CaRu4Ge6 (I-42m), (100) surface, 9.7 Å film | vdW-DF3-opt1 | work function 4.31 eV
(100)-oriented SrRhNiSb2 surface (#129), 6.7 Å film | DFT (r2SCAN) | work function 3.83 eV
MgTaGe, (001) film, about 14 Å thick (on the ordered crystal's own axes), with Al for the outermost Mg | SOGGA | work function 4.46 eV
Ca3Pd2Au (P4/mmm), (110) surface, 4.9 Å film | HSE12 | work function 2.62 eV
AlAsO4 (aluminium arsenate) (#65), (100) surface, 15.0 Å film | DFT (r2SCAN) | work function 7.90 eV
(101)-oriented CuInSn surface (#131), 10.9 Å film | DFT-PBEsol | work function 4.22 eV
(111)-oriented BaBi3 surface (#221), 8.8 Å film | DFT-PBEsol | work function 3.46 eV
(100)-oriented LaRuGe3 surface (#107), 8.8 Å film | BLYP | work function 3.71 eV
(11-20)-oriented HfZrB4 surface (#191), 7.9 Å film | hybrid DFT (HSE06) | work function 4.17 eV
Hf2TaS3Te3, Bi incorporated on the Te sublattice (site 2 of 3) in a sheet, 1 in 9 | r2SCAN-L (remark: doubtful) | work function 4.52 eV
(110)-oriented Ir3PtAl4 surface (#123), 8.2 Å film | r2SCAN+SOC | work function 5.05 eV
(11-20)-oriented Pt2ZnGe2 surface (#164), 8.6 Å film | DFT (LDA) | work function 4.76 eV
Ba4InO (I41/a), (001) surface, 13.5 Å film | hybrid DFT (HSE06) | work function 2.02 eV
TaWN (P4/nmm), (100) surface, 9.2 Å film | rev-vdW-DF2 | work function 4.11 eV
(010)-oriented LaIrAl surface (#62), 4.2 Å film | DFT (r2SCAN) | work function 2.19 eV
(101)-oriented VMo2B2 surface (#127), 9.6 Å film | DFT (r2SCAN) | work function 3.90 eV